In experiments on PbTe (Fm-3m), the density is 8.16 g/cm³ (300 K). r²SCAN+rVV10 gives PbTe (space group Cmcm) a calculated density of 8.185 g/cm^3, an average nearest-neighbour interatomic distance of 3.013 angstrom, a unit-cell edge length a of 4.536 angstrom, a unit cell dimension b of 12.72 angstrom, a lattice parameter c of 4.709 angstrom and an average Te-site bond length (5 nearest neighbors) of 3.218 angstrom. r²SCAN predicts that MgCu4Sn-type MgYNi4 (+1% uniaxial strain along [110]) has a calculated density of 6.885 g/cm^3, an average nearest-neighbour interatomic distance of 2.571 angstrom, a minimum first-shell coordination distance d_min of Mg of 2.852 angstrom, a longest Mg–neighbour distance in the first coordination sphere of 3.015 angstrom and a mean transverse strain ε_trans of -0.297 %. r²SCAN predicts that KGe6 (space group Cmcm) has a calculated density of 4.870 g/cm^3, an average nearest-neighbour interatomic distance of 2.627 angstrom, a unit-cell edge length a of 4.123 angstrom, a unit cell dimension b of 11.87 angstrom, a lattice parameter c of 13.24 angstrom and an average K-site bond length (14 nearest neighbors) of 3.518 angstrom. PBEsol predicts that inverse Heusler Mn2CoSi (space group F-43m) has a calculated density of 7.582 g/cm^3, an average nearest-neighbour interatomic distance of 2.410 angstrom, a unit-cell edge length a of 5.567 angstrom and an average Co-site bond length (8 nearest neighbors) of 2.410 angstrom. HSE06 gives Cs2KHfOF5 (space group I4mm) a calculated density of 4.858 g/cm^3, an average nearest-neighbour interatomic distance of 2.317 angstrom, a unit-cell edge length a of 6.571 angstrom, a lattice parameter c of 9.410 angstrom and an average Hf-site bond length (6 nearest neighbors) of 2.035 angstrom. r²SCAN gives PbNiPt2O6 (space group Cmmm) a calculated density of 10.36 g/cm^3, an average nearest-neighbour interatomic distance of 1.980 angstrom, a unit-cell edge length a of 7.218 angstrom, a unit cell dimension b of 10.20 angstrom, a lattice parameter c of 3.274 angstrom and an average Ni-site bond length (4 nearest neighbors) of 1.897 angstrom. r²SCAN predicts that Au3Pd (space group I4/mmm) has a calculated density of 17.21 g/cm^3, an average nearest-neighbour interatomic distance of 2.858 angstrom, a unit-cell edge length a of 4.122 angstrom, a lattice parameter c of 7.923 angstrom and an average Pd-site bond length (12 nearest neighbors) of 2.877 angstrom. PBEsol gives CdScPdNi (space group F-43m) a calculated density of 8.431 g/cm^3, an average nearest-neighbour interatomic distance of 2.742 angstrom, a unit-cell edge length a of 6.333 angstrom and an average Cd-site bond length (8 nearest neighbors) of 2.742 angstrom. r²SCAN gives Ca2LuPt7P3 (space group I-4m2) a calculated density of 12.62 g/cm^3, an average nearest-neighbour interatomic distance of 2.533 angstrom, a unit-cell edge length a of 4.065 angstrom, a lattice parameter c of 27.28 angstrom and an average Lu-site bond length (12 nearest neighbors) of 2.896 angstrom. r²SCAN gives Ru4Co2PtNi (space group Amm2) a calculated density of 12.54 g/cm^3, an average nearest-neighbour interatomic distance of 2.561 angstrom, a unit-cell edge length a of 4.228 angstrom, a unit cell dimension b of 5.323 angstrom, a lattice parameter c of 9.134 angstrom and an average Pt-site bond length (12 nearest neighbors) of 2.643 angstrom. r²SCAN predicts that RhNiSi3Ge (space group P21/m) has a calculated density of 6.079 g/cm^3, an average nearest-neighbour interatomic distance of 2.358 angstrom, a unit-cell edge length a of 6.801 angstrom, a unit cell dimension b of 3.932 angstrom, a lattice parameter c of 6.892 angstrom and an angle β between the conventional lattice vectors a and c of 109.2 degrees. Experiment gives SiAs (C2/m) a density of 3.76 g/cm³. r²SCAN+D3(BJ) gives SiAs (space group R3m) a calculated density of 3.778 g/cm^3, an average nearest-neighbour interatomic distance of 2.358 angstrom, a unit-cell edge length a of 3.656 angstrom, a lattice parameter c of 23.46 angstrom and an average As-site bond length (3 nearest neighbors) of 2.371 angstrom. HSE06+D3 gives C6H12P2O8 (space group P-1) a calculated density of 1.536 g/cm^3, an average nearest-neighbour interatomic distance of 1.143 angstrom, a unit-cell edge length a of 6.009 angstrom, a unit cell dimension b of 6.096 angstrom, a lattice parameter c of 9.388 angstrom and a mean distance between the P site and its first-shell neighbors of 1.406 angstrom. r²SCAN predicts that NaHg (space group Pm-3m) has a calculated density of 7.530 g/cm^3, an average nearest-neighbour interatomic distance of 3.176 angstrom, a unit-cell edge length a of 3.667 angstrom and a shortest Hg nearest-neighbor distance of 3.176 angstrom. HSE06 predicts that Hf4N2O5 (space group I4cm) has a calculated density of 10.64 g/cm^3, an average nearest-neighbour interatomic distance of 2.139 angstrom, a unit-cell edge length a of 10.13 angstrom, a lattice parameter c of 10.01 angstrom and a mean distance between the Hf site and its first-shell neighbors of 2.179 angstrom. r²SCAN predicts that NbCo4Mo5 (space group P4/mmm) has a calculated density of 9.487 g/cm^3, an average nearest-neighbour interatomic distance of 2.625 angstrom, a unit-cell edge length a of 3.132 angstrom, a lattice parameter c of 14.43 angstrom and an average Co-site bond length (8 nearest neighbors) of 2.620 angstrom. r²SCAN predicts that ZrTiFe2Ir2Ga2 (space group P-4m2) has a calculated density of 11.48 g/cm^3, an average nearest-neighbour interatomic distance of 2.611 angstrom, a unit-cell edge length a of 4.287 angstrom, a lattice parameter c of 6.098 angstrom and an average Ga-site bond length (8 nearest neighbors) of 2.631 angstrom. HSE06 predicts that Al4Si2SeS (space group P1) has a calculated density of 2.531 g/cm^3, an average nearest-neighbour interatomic distance of 2.398 angstrom, a unit-cell edge length a of 6.863 angstrom, a unit cell dimension b of 6.886 angstrom and a lattice parameter c of 8.054 angstrom. PBEsol predicts that TaRuFe2 (space group P4/mmm) has a calculated density of 12.71 g/cm^3, an average nearest-neighbour interatomic distance of 2.621 angstrom, a unit-cell edge length a of 3.707 angstrom, a lattice parameter c of 3.743 angstrom and an average Ta-site bond length (12 nearest neighbors) of 2.630 angstrom. PBEsol predicts that Ba2SrHgO4 (space group P2/m) has a calculated density of 6.928 g/cm^3, a unit-cell edge length a of 6.228 angstrom, a lattice parameter c of 6.247 angstrom and an angle β between the conventional lattice vectors a and c of 102.8 degrees. r²SCAN+D3(BJ) gives Pt3SeS3Te2 (space group P3m1) (P3m1 order with 17% unlike pairs) a calculated density of 9.111 g/cm^3, an average nearest-neighbour interatomic distance of 2.507 angstrom, a unit-cell edge length a of 3.757 angstrom and a lattice parameter c of 30.29 angstrom. r²SCAN predicts that TiFe2AlO6 (space group P4/mmm) has a calculated density of 4.604 g/cm^3, an average nearest-neighbour interatomic distance of 2.005 angstrom, a unit-cell edge length a of 5.232 angstrom, a lattice parameter c of 3.723 angstrom and an average Ti-site bond length (12 nearest neighbors) of 2.614 angstrom. r²SCAN predicts that Sc2TeS (space group P4/mmm) has a calculated density of 4.712 g/cm^3, an average nearest-neighbour interatomic distance of 2.800 angstrom, a unit-cell edge length a of 3.963 angstrom, a lattice parameter c of 5.599 angstrom and an average S-site bond length (6 nearest neighbors) of 2.802 angstrom. rev-vdW-DF2 gives SbB3N4 (space group Cm) a calculated density of 3.788 g/cm^3, an average nearest-neighbour interatomic distance of 1.532 angstrom, a unit-cell edge length a of 7.578 angstrom, a unit cell dimension b of 2.648 angstrom, a lattice parameter c of 9.283 angstrom and an angle β between the conventional lattice vectors a and c of 98.41 degrees. PBEsol gives HgZn3Se3Te (space group R3m) a calculated density of 6.244 g/cm^3, an average nearest-neighbour interatomic distance of 2.478 angstrom, a unit-cell edge length a of 4.149 angstrom, a lattice parameter c of 40.73 angstrom and an average Hg-site bond length (4 nearest neighbors) of 2.662 angstrom. r²SCAN predicts that PtCuO2 (space group P2/m) has a calculated density of 10.07 g/cm^3, an average nearest-neighbour interatomic distance of 1.968 angstrom, a unit-cell edge length a of 5.677 angstrom, a unit cell dimension b of 3.136 angstrom, a lattice parameter c of 5.922 angstrom and an angle β between the conventional lattice vectors a and c of 114.7 degrees. r²SCAN gives HfTa3Cr4 (space group P4/mmm) a calculated density of 12.88 g/cm^3, an average nearest-neighbour interatomic distance of 2.679 angstrom, a unit-cell edge length a of 4.392 angstrom, a lattice parameter c of 6.211 angstrom and an average Cr-site bond length (8 nearest neighbors) of 2.690 angstrom. r²SCAN predicts that Zr3TaAl2C2 (space group P-3m1) has a calculated density of 6.684 g/cm^3, an average nearest-neighbour interatomic distance of 2.439 angstrom, a unit-cell edge length a of 3.261 angstrom, a lattice parameter c of 28.74 angstrom and an average Zr-site bond length (3 nearest neighbors) of 2.279 angstrom. HSE06 gives Sc3Y2Ga2N7 (space group R3m) a calculated density of 5.603 g/cm^3, an average nearest-neighbour interatomic distance of 2.245 angstrom, a unit-cell edge length a of 3.225 angstrom, a lattice parameter c of 54.30 angstrom and an average Y-site bond length (6 nearest neighbors) of 2.354 angstrom. r²SCAN gives AgCrTe2 (space group Cm) (remark: not the ground state) a calculated density of 6.572 g/cm^3, an average nearest-neighbour interatomic distance of 2.732 angstrom, a unit-cell edge length a of 7.010 angstrom, a unit cell dimension b of 4.081 angstrom, a lattice parameter c of 7.704 angstrom and an angle β between the conventional lattice vectors a and c of 107.9 degrees. r²SCAN predicts that SnGe5C2 (space group Pmm2) has a calculated density of 5.779 g/cm^3, an average nearest-neighbour interatomic distance of 2.044 angstrom, a unit-cell edge length a of 3.700 angstrom, a unit cell dimension b of 7.419 angstrom, a lattice parameter c of 5.296 angstrom and an average C-site bond length (4 nearest neighbors) of 2.095 angstrom. PBEsol predicts that AlPS2 (space group P2/c) has a calculated density of 2.772 g/cm^3, an average nearest-neighbour interatomic distance of 2.364 angstrom, a unit-cell edge length a of 7.679 angstrom, a unit cell dimension b of 3.391 angstrom, a lattice parameter c of 5.816 angstrom and an angle β between the conventional lattice vectors a and c of 105.0 degrees.